formula & symmetry & system & functional & remark & result \\
\hline
α-cristobalite SiO$_2$(101) surface with 4.9 single silanol groups per nm² & - & band of the skeletal bend at N bonded to two C and Hf (mixed with the skeletal bend at Hf bonded to three N and two O; the 2nd highest in wavenumber of 3 such; 2 modes per cell) at the reacting site after the step O-H* + Hf(NEt2)4 → O-Hf(NEt2)3* + HNEt2, cell area 1.6 nm² & r2SCAN+rVV10 & such values missed their lab check in r2SCAN+rVV10; the product may have lower forms; less sure, as it couples to atoms that were held & harmonic wavenumber of the band's lowest mode 477 cm-1; harmonic wavenumber of the band's highest mode 499 cm-1 \\
amorphous mixed oxide of indium, gallium and zinc in the atomic proportions 2:1:2 & - & O atom (neighbours Ga at 1.95 Å (which has 4 O), Ga at 1.99 Å (4 O), Zn at 2.11 Å (5 O), In at 2.33 Å (5 O); 1.64 Å from the defect) at an O vacancy (charge +2; the missing O was bonded to 2 In, 1 Ga and 1 Zn; nearest metals Ga at 1.6 Å, Zn at 1.9 Å, In at 2.5 Å, In at 2.7 Å and In at 3.3 Å) & r2SCAN ΔSCF & not checked against measurements; a learned potential made the glass; includes a lasting rearrangement of the glass; without the cell's charged background, about 0.2 eV higher per unit of positive charge & core-level O 1s binding-energy shift (relative to its element's mean in the defect-free film) 0.74 eV \\
lone rhenium adatom on suspended monolayer 1H-MoTe$_2$ with a molybdenum monovacancy & - & at the minimum-energy position & r2SCAN+rVV10 & - & distance from the sheet's mid-plane 0.00 Å; Bader charge of Re 0.19 e; Hirshfeld moment of Re 0.40 μB; net spin moment 1 μB; shortest Re-Te distance 2.68 Å \\
amorphous mixed oxide of indium, gallium and zinc in the atomic proportions 3:1:2 & - & In atom (neighbours O at 2.13, 2.16, 2.16, 2.24, 2.27 and 2.28 Å; nearest metal Ga at 2.94 Å; 1.95 Å from the defect) at an O vacancy (charge +2; the missing O was bonded to 2 In, 1 Ga and 1 Zn; nearest metals In at 1.9 Å, Ga at 2.0 Å, In at 2.6 Å, In at 2.9 Å and Zn at 3.2 Å) & r2SCAN ΔSCF & not checked against measurements; a learned potential made the glass; includes a lasting rearrangement of the glass; without the cell's charged background, about 0.2 eV higher per unit of positive charge & core-level In 3d binding-energy shift (relative to its element's mean in the defect-free film) 0.23 eV \\
clean GaAs(110) & - & surface As atom (bonded to 3 Ga, and to Al of the adsorbate; 0.2 Å below the adsorbate-free surface's top heavy atom) beside intact adsorbed AlMe3, adsorbed at an areal density of 0.74/nm² & HSE06 ΔSCF on r2SCAN+rVV10 geometries & its lab check passed, but had no case like this & core-level As 3d5/2 binding-energy shift (relative to the substrate's own line) 0.25 eV \\
amorphous mixed oxide of indium, gallium and zinc in the atomic proportions 1:1:2 & - & Ga atom (neighbours O at 1.91, 1.92, 1.96 and 1.98 Å; H at 1.66 Å; nearest metal Zn at 2.84 Å; 1.66 Å from the defect) at interstitial H (charge -1; as H on metal; nearest metals Ga at 1.7 Å, Zn at 1.8 Å, Zn at 2.3 Å, Ga at 2.4 Å and Ga at 3.5 Å) & LAK ΔSCF on r2SCAN geometries & not checked against measurements; a learned potential made the glass; usually not the lowest form at this charge; without the cell's charged background, about 0.2 eV higher per unit of positive charge & core-level Ga 2p binding-energy shift (relative to its element's mean in the defect-free film) -0.19 eV \\
amorphous GeS2 & - & reaction S-S + H2O → S-OH + H-S of one molecule with one S-S bond, at one 2.02 Å bond picked as typical, with the attacked S bonded to 1 S and 1 Ge, and the leaving S to 1 S and 1 Ge at an angle of 105° to the bond & r2SCAN on r2SCAN+rVV10 geometries & barely checked against measurements; a learned potential made the glass; probably about 0.2 eV too low, to judge by coupled cluster on molecules; the highest of 2 saddles & transition-state energy (relative to the free gas and the empty glass) 2.56 eV; activation barrier (from the molecule's lowest state beside the bond) 2.74 eV \\
VCl$_4$ + Si$_2$Cl$_6$ → V(SiCl$_3$)Cl$_3$ + SiCl$_4$ silylation transition state in the gas phase & - & on the doublet potential energy surface & ωB97X-D3(BJ) & - & magnitude of the imaginary frequency 168 cm-1; V-Si distance (additional bond between the two reactants) 3.14 Å; V-Si Mayer bond order (additional bond between the two reactants) 0.20; V-Cl distance (additional bond between the two reactants) 2.61 Å; V-Cl Mayer bond order (additional bond between the two reactants) 0.37; total Hirshfeld charge on the first reactant's atoms -0.09 e \\
wurtzite Ga$_{0.67}$Sc$_{0.33}$N(0001) capacitor with short-circuited W(110) electrodes & - & 8-cation-plane film, ordering with zigzag chains of the rarer cation, bcc W electrodes strained to the film lattice, single-domain polarization & r2SCAN+rVV10 & not checked against measurements; an interface reacted & out-of-plane zero-field polarization of the structure in the film's middle (counted from the layered hexagonal structure) 117.8 μC/cm²; electric displacement field in the film's middle 119.9 μC/cm²; out-of-plane strain in the film's middle (relative to the bulk at the same in-plane lattice) 0.3 % \\
bixbyite In2O3 & Ia-3 & Rh on In's site, charge +1, spin 1/2, on the In site with 6 O at a mean 2.18 Å, about Ci symmetry, nucleus: O with 1 Rh at 1.99 Å and 3 In at 2.22 to 2.29 Å, 1.99 Å from the atom with the most spin, mean of 2 alike & hybrid DFT (HSE06) & - & isotropic ¹⁷O hyperfine coupling a -5.18 MHz; axial ¹⁷O hyperfine coupling b (A∥ = a + 2b) -11.4 MHz; quadrupole coupling eQVzz/h of ¹⁷O -4.33 MHz; field-gradient asymmetry η 0.33; net spin on the atom (in its Voronoi cell) 0.061 electrons; net s spin on the atom (in its PAW sphere) 0.001 electrons \\
surface step Ru(acac)2(CO)$_2$* → Ru(acac)2(CO)* + CO* on a slab of Ru(10$\bar{1}$5) carrying 5.9 preadsorbed Si atoms per nm² & - & 1.69 nm² cell, acac: acetylacetonate & harmonic transition-state theory on rev-vdW-DF2 & this method missed its lab check on clean surfaces' barriers; may be too fast, as any rise to the separated fragments isn't counted & log10 of the forward rate constant in s⁻¹ (200 °C) 12.4; log10 of the forward rate constant in s⁻¹ (300 °C) 12.4; log10 of the forward rate constant in s⁻¹ (400 °C) 12.4; log10 of the reaction probability per collision from the gas (300 °C) 0.0 \\
monoclinic zirconium dioxide & P2$_1$/c, no. 14 & Pd$_\text{Zr}$ defect, charge state +1, total spin 1/2, approximate point group C1 & hybrid DFT (HSE06) & a lower, rearranged state exists & net spin on all the O atoms 0.97 electrons; net spin on all the Pd atoms 0.05 electrons; net spin on all the Zr atoms -0.02 electrons \\
Al2Sc & Fd-3m & free-standing 0.8 nm diameter [110] nanowire, 15 atoms per repeat, as Al10Sc5 & DFT (r2SCAN) & not checked against measurements; magnetic here, unlike the bulk, perhaps spuriously & excess energy over the bulk crystal (0 K) 0.929 eV/atom; excess energy per nominal surface area (0 K) 1.66 J/m² \\
bare Ta(110) & - & ordered monolayer of the alkyne C8H6 (R-C≡CH → RCC* + ½ H2, R = phenyl), 4.35 molecules per nm², 2 per cell & rev-vdW-DF2 & this kind of calculation missed its lab check & monolayer thickness (from the uncoated surface's top atom to the molecules', not counting H) 5.8 Å \\
bare Cu(111) & - & band of the skeletal bend at CH bonded to two C (mixed with the skeletal bend at CH bonded to two C and Cu; skeletal bend at C bonded to two C and N; the 5th highest in wavenumber of 5 such; one mode per cell) at the reacting site after the step aniline → NHPh* + H* (aniline dissociates at a bond to H), 0.9 nm² cell & DFT-PBEsol & not checked against measurements; the product may have lower forms & infrared intensity (per cell, field normal to the surface) 0.4 km/mol \\
reaction Ti(N(CH3)2)2Cl2* → Ti(N(CH3)2)Cl2* + N(CH3)2* on Al-terminated γ-TiAl(110) precovered with 6.6 H per nm² & - & surface cell area 1.37 nm² & harmonic transition-state theory on optB88-vdW//rev-vdW-DF2 & the same calculation in rev-vdW-DF2 missed its lab check on clean surfaces' barriers; the layer rearranges into a lower form than its reference; counts from the reactant's rearranged layer; may be too fast, as any rise to the separated fragments isn't counted & log10 of the forward rate constant in s⁻¹ (200 °C) 5.3; log10 of the forward rate constant in s⁻¹ (300 °C) 6.8; log10 of the forward rate constant in s⁻¹ (400 °C) 7.8 \\
atomic boron adsorbed on the Al–Ru-terminated (110) surface of RuAl & - & 1.3 B atoms per nm², energetically preferred site & rev-vdW-DF2 & this method missed its lab check on pure metals & adsorption energy (B taken from gaseous BH3 minus 3/2 H2, negative if exothermic) -1.32 eV \\
indium phosphide (InP) & F$\bar{4}$3m, no. 216 & periodically ordered alloy containing 1 B_In per 8 In lattice sites, charge-neutral In$_7$BP$_8$ cell with F$\bar{4}$3m symmetry, under [111] uniaxial tensile stress, remaining stresses zero & RPBE & - & true tensile stress (at 4.4% tensile strain) 3.93 GPa \\
rutile titanium dioxide & - & Tc$_\text{Ti}$ defect, charge -1, spin 1, about D2h symmetry, nucleus: Tc with 6 O at 2.00 to 2.05 Å, part of the defect and with the most spin & PBEsol on HSE06 geometries & not checked against measurements & quadrupole coupling eQVzz/h of ⁹⁹Tc -16.9 MHz \\
elementary step Mo(NH$_3$)P(PF$_3$)$_3$* → Mo(NH$_3$)(PF$_3$)$_3$* + P* on β-Mo$_2$N(001) (Mo/N termination) & - & - & rev-vdW-DF2 & this method missed its lab check; the barrier may be too low, as DFT didn't follow the whole path & activation barrier from the adsorbed reactant 0.26 eV \\
dimolybdenum carbide (Mo$_2$C) & Pbcn, no. 60 & calcium diffusion via vacancies, substituting for Mo, with an Mo vacancy partner, cell setting a < c < b & RPBE on r2SCAN geometries & not checked against measurements; activation energies built on it missed their lab check & migration barrier (along [001]) 3.58 eV; upper bound on the migration barrier (within the (010) plane) 3.63 eV; upper bound on the migration barrier (in all three dimensions) 3.76 eV; top of the highest hop in which the guest moves (above the lowest guest-vacancy pair) 2.63 eV \\
Si-terminated C49-TiSi$_2$(021) slab with B in a subsurface interstitial position & - & axes a < c < b, 1.2 B atoms/nm², most stable site 2.37 to 4.73 Å deep & rev-vdW-DF2 & this method missed its lab check on pure metals; the real surface would probably be partly covered by its own adatoms; a host atom moved far off its site & absorption energy (B taken from gaseous BH3 minus 3/2 H2, negative if exothermic) 0.25 eV; energy relative to B on the surface 1.03 eV \\
cubic scandia & - & migration of the platinum interstitial, path: the lowest for long-range travel, charge +2 & DFT (r2SCAN) & a rival form or path lies close; not checked against measurements & migration volume (positive if pressure raises the barrier) 5.9 Å³; slope of the migration barrier with tensile biaxial strain in the (001) plane (minimum over orientations) -153 meV/%; slope of the migration barrier with tensile biaxial strain in the (001) plane (maximum over orientations) -30 meV/%; slope of the migration barrier with tensile strain under uniaxial stress along [110] (minimum over orientations) -114 meV/%; slope of the migration barrier with tensile strain under uniaxial stress along [110] (maximum over orientations) 84 meV/% \\
Si2N2O & Cmc21 & B on Si's site next to B on Si's site, charge -1, spin 1/2, about C1 symmetry, nucleus: Si with 1 O at 1.62 Å and 3 N at 1.71 to 1.79 Å, 1.79 Å from the atom with the most spin & DD-PBE0 on HSE06 geometries & the isotropic part lacks core polarization & isotropic ²⁹Si hyperfine coupling a 34.9 MHz; axial ²⁹Si hyperfine coupling b (A∥ = a + 2b) -0.59 MHz \\
Br + Al(C$_2$H$_5$)$_3$ → HBr + Al(C$_2$H$_4$)(C$_2$H$_5$)$_2$ (abstraction, gas phase) & - & - & PW6B95-D3(BJ)//ωB97X-D3(BJ) & - & reaction enthalpy at 298 K -13.5 kJ/mol \\
PF* dissociation to F* and P* on the Pt(111) surface & - & - & RPBE//rev-vdW-DF2 & not checked against measurements & reaction energy (each species adsorbed separately) 1.18 eV \\
MgO & Fm-3m & Na on Mg's site next to Na on Mg's site, charge 0, spin 1, about D2h symmetry, nucleus: Mg with 6 O at 2.07 to 2.19 Å, 2.19 Å from the atom with the most spin, mean of 4 alike & hybrid DFT (HSE06) & HSE06, which gave the structure, may spread the hole too far & quadrupole coupling eQVzz/h of ²⁵Mg 4.02 MHz; field-gradient asymmetry η 0.18; net spin on the atom (in its Voronoi cell) -0.005 electrons; net s spin on the atom (in its PAW sphere) -0.001 electrons; net p spin on the atom (in its PAW sphere) -0.001 electrons \\
Cl adsorbed on the Ni/Si-terminated (111) surface of NiSi with 5.2 preadsorbed I atoms per nm² & - & surface cell area 1.16 nm² & rev-vdW-DF2 & this method missed its lab check on clean surfaces; the layer rearranges into a higher form than its reference, and a lower one may exist & adsorption energy (negative if bound) -3.05 eV; change in adsorption energy from the clean surface (positive if weaker) 0.79 eV \\
amorphous In-Zn oxide (In:Zn = 2:1) & - & O atom (bonded to 3 In at 2.04 to 2.17 Å), defect-free, quenched sample 4 & HSE06 on r2SCAN geometries & such values missed their lab check; a learned potential made the glass & quadrupole coupling C_Q of ¹⁷O 4.35 MHz \\
monoclinic (P21/c) HfO2 with Lu on 6.25% of the cation sites and compensating vacancies on 1.56% of the O sites & - & clamped to the polar phase's (111) plane at 0% biaxial strain, in its own lowest orientation, one quasi-random Hf30Lu2O63 cell & r2SCAN+rVV10 & not checked against measurements; the monoclinic phase is strongly distorted & computed band gap (counting any defect levels) 4.11 eV \\
N on O's site with added F near the interface of amorphous SiO2 on amorphous InGaZnO4 (model 2) & - & 1.5 Å into the amorphous InGaZnO4 from interface 1 & hybrid DFT (HSE06) & one site in one model; the glass itself may hold the carrier; includes a wider rearrangement of the stack; this method missed its lab check & transition level above valence band of amorphous InGaZnO4 (0/-1) 2.54 eV \\
amorphous GeSe & - & reaction Ge-Se + H2O → Ge-OH + H-Se of one molecule with one Ge-Se bond, at one 2.52 Å bond picked for a low transition state, with the attacked Ge bonded to 3 Se, and the leaving Se to 2 Ge at an angle of 89° to the bond & transition-state theory on r2SCAN+rVV10 & not checked against measurements; a learned potential made the glass; may be several orders of magnitude too high; the attacked bond doesn't fully break; a higher saddle may lie on the way; no tunnelling or back reaction & log10 of the rate constant in s⁻¹ (once the molecule is beside the bond, 25 °C) -0.4; log10 of the rate per bond in s⁻¹ (in equilibrium with the gas at 1 bar, 25 °C) -1.7 \\